c-SrTiO3:Ge (Pm-3m) with Ge_Ti on 12.5% of Ti sites, 2.1×10²¹ cm⁻³, regularly spaced neutral dopants, constrained to the pristine r2SCAN cell, no SO coupling; r²SCAN (remark: not checked against measurements); folding-corrected conduction band slope dE/dk relative to the undoped band's, at the energy one electron per dopant would fill up to 0.96; conduction-band unfolding weight at the nominal Fermi energy for one electron per impurity 87 %; Ge-projected weight of the conduction band at the EF expected for one electron per dopant 0.2 %; host CB weight on the substitution site before doping (at EF for one electron per dopant) 12 %
Zn_6 on α-cristobalite SiO2(101) with 4.9 F/nm², most favorable adsorption geometry found, cluster unreacted with the surface; rev-vdW-DF2 (remark: the same calculation in r2SCAN+rVV10 missed its lab check; a larger cell may hold a lower, longer shape); energy released per atom when isolated adatoms aggregate into the cluster (positive if exothermic) 0.13 eV; energy to remove one atom from the cluster as an isolated adatom 0.15 eV; excess energy per atom relative to the bulk metal 0.86 eV; cohesive energy per atom of the adsorbed cluster, including its bonding to the surface, vs. free atoms (positive = bound) 0.24 eV; dissociation energy into adsorbed 4-atom and 2-atom clusters 0.27 eV; dissociation energy into adsorbed 3-atom and 3-atom clusters 0.60 eV